crystal & functional & remark & result \\
\hline
Pa-3 PdSb2(110) on I-42d AgInS2(101) & r²SCAN+rVV10 & this method failed a lab check: work of separation & W_sep 0.90 J m⁻² \\
Sc2C(01-11)/AgInTe2(001) interface & r²SCAN+rVV10 & this method failed a lab check: work of separation & W_sep 1.77 J m⁻² \\
K(110)/IrSi(011) interface & r²SCAN+rVV10 & - & W_sep 1.30 J m⁻²; shortest distance across the interface 3.28 Å; contact potential difference -2.47 eV \\
Pm-3m Ti3AlC(110) on P-3m1 CaMg2Sb2(0001) & r²SCAN+rVV10 & this method failed a lab check: work of separation & W_sep 2.23 J m⁻² \\
PbS(110)/CaB2O4(001) interface & r²SCAN+rVV10 & - & W_sep 0.34 J m⁻²; shortest distance across the interface 2.70 Å; interfacial dipole energy 0.63 eV \\
Pm-3m ZrRu(110) on Pbcn CaNb2O6(100) & r²SCAN+rVV10 & this method failed a lab check: work of separation & W_sep 0.99 J m⁻² \\
Y(0001) coating on B-terminated Ta2B(001) & r²SCAN+rVV10 & - & W_sep 3.36 J m⁻²; work of adhesion (capped at twice the metal surface energy) 2.42 J m⁻²; Young contact angle θ_Y 0 °; metal–substrate distance 1.99 Å \\
Cu(111) coating on CaSnO3(001) & r²SCAN+rVV10 & this method failed a lab check: a work of adhesion's change between two substrates & W_sep 1.44 J m⁻²; work of adhesion (capped at twice the metal surface energy) 1.44 J m⁻²; Young contact angle θ_Y 103 ° \\
Ce(111) coating on Ti2N(111) & r²SCAN+rVV10 & - & W_sep 2.59 J m⁻²; work of adhesion (capped at twice the metal surface energy) 2.59 J m⁻²; Young contact angle θ_Y 36 °; metal–substrate distance 2.45 Å \\
Pd(111) coating on W-terminated WC(0001) & r²SCAN+rVV10 & - & W_sep 5.12 J m⁻²; work of adhesion (capped at twice the metal surface energy) 3.78 J m⁻²; Young contact angle θ_Y 0 °; metal–substrate distance 2.22 Å \\
TiN(100)/AlSb(110) interface & r²SCAN+rVV10 & this method failed a lab check: work of separation & W_sep 0.72 J m⁻² \\
AlN(11-20)/Cs2ZrCl6(100) interface & r²SCAN+rVV10 & - & W_sep 0.27 J m⁻²; shortest distance across the interface 2.46 Å; interfacial dipole energy 1.54 eV \\
WSi2(001)/AgInO2(01-12) interface & r²SCAN+rVV10 & this method failed a lab check: work of separation & W_sep 2.61 J m⁻² \\
P-4m2 Ga2AsP(100) [zincblende (110)] on P-4m2 InGaP2(112) [zincblende (110)], fit 3 & r²SCAN+rVV10 & - & W_sep 1.94 J m⁻²; minimum film–substrate interatomic distance 2.35 Å; dipole at the interface 0.07 eV \\
Pnma Rb2ZnCl4(010) on Fm-3m SnTe(110) & r²SCAN+rVV10 & - & W_sep 0.26 J m⁻²; shortest distance across the interface 3.04 Å; interfacial dipole energy -0.29 eV \\
Fm-3m CoSi2(110) on C2/m Zn2V2O7(021) & r²SCAN+rVV10 & this method failed a lab check: work of separation & W_sep 1.71 J m⁻² \\
Sn(100) coating on Si2N2O(110) & r²SCAN+rVV10 & this method failed its lab check & W_sep 1.06 J m⁻²; work of adhesion (capped at twice the metal surface energy) 1.06 J m⁻² \\
Ba3SiO5(112)/cubic GeTe(110) interface & r²SCAN+rVV10 & - & W_sep 0.38 J m⁻²; shortest distance across the interface 3.09 Å; interfacial dipole energy -1.67 eV \\
YNi2(100)/MoP(10-10) interface & r²SCAN+rVV10 & - & W_sep 3.72 J m⁻²; shortest distance across the interface 2.15 Å; contact potential difference -1.45 eV \\
TmAu(111)/BaMg2As2(0001) interface & r²SCAN+rVV10 & this method failed a lab check: work of separation & W_sep 1.50 J m⁻² \\
R-3m RbSmSe2(10-11) on Fm-3m BaO(100) & r²SCAN+rVV10 & - & W_sep 0.28 J m⁻²; shortest distance across the interface 2.73 Å; interfacial dipole energy -0.34 eV \\
CuAu(101) coating on B-terminated TiB2(0001) & r²SCAN+rVV10 & - & W_sep 3.19 J m⁻²; work of adhesion (capped at twice the metal surface energy) 2.81 J m⁻²; Young contact angle θ_Y 0 °; metal–substrate distance 2.04 Å \\
Cmcm CaAg(010) on Pm-3m NdHg(111) & r²SCAN+rVV10 & - & W_sep 1.51 J m⁻²; shortest distance across the interface 2.83 Å; contact potential difference -0.93 eV \\
Pnma PtSi(100) on P63mc GaN(10-10) & r²SCAN+rVV10 & this method failed a lab check: work of separation & W_sep 2.23 J m⁻² \\